Compound, Space group, Theory, Result
Pb4Te4SeS, P2/m, r2SCAN+rVV10, "near-Fermi-level density of states (DOS, window half-width ≈ 0.2 eV) 0.567 states/eV per atom"
cubic ZrPtPdIn, "F-43m, #216", LDA, formation energy per atom -0.82 eV/atom